C19H14F3N3 [P-1] by r²SCAN+rVV10 shifted to the HSE06 gap => Abbe number 7.4
FrBrCl [I4/mmm] by r²SCAN+rVV10 shifted to the HSE06 gap => Abbe number 7.0
KAcCuO3 [C2/m] by r²SCAN shifted to the HSE06 gap => Abbe number 8.1
C10H9BrO2 [P-1] by r²SCAN+rVV10 shifted to the HSE06 gap => Abbe number 6.2
C22H16N2 [P-1] by r²SCAN+rVV10 shifted to the HSE06 gap => Abbe number 11
C11H8N2 [P-1] by r²SCAN+rVV10 shifted to the HSE06 gap => Abbe number 7.7
FrF2 [I4/mmm] by r²SCAN shifted to the HSE06 gap => Abbe number 23
NaF2 [Immm] by r²SCAN shifted to the HSE06 gap => Abbe number 9.2